Computed values

Within r2SCAN+rVV10, BiPaS3 (space group P21/m) is found to have a computed band-gap energy of 0.1 eV.
PdCuAgAu (space group P4mm) was studied in r2SCAN, where its electric field gradient V<sub>zz</sub> at Pd equals 2.41 ×10²¹ V/m², its quadrupole asymmetry parameter for palladium equals 0.00, its abs(C<sub>Q</sub>) for Pd equals 38.4 MHz, its position of the highest-frequency peak in the palladium NQR spectrum equals 11.5 MHz, its electric field gradient V<sub>zz</sub> at Cu equals -0.32 ×10²¹ V/m² and its quadrupole asymmetry parameter for copper equals 0.00.
Within r2SCAN+U, FeTiF6 (space group P-1) is found to have an electron m* at 24° relative to the c axis of 19 m_e and a conduction-band effective mass at 23° to the b direction of 38 m_e.
Within r2SCAN+rVV10 shifted to the HSE06 gap, HfSnSe<sub>3</sub> (space group No. 11) is found to have a n at 589 nm along the indicatrix axis 6° from the crystallographic c axis of 3.15, a refractive index at 589 nm for light polarized along b of 4.26 and a n (λ = 589 nm, E nearly ⊥ bc) of 5.08.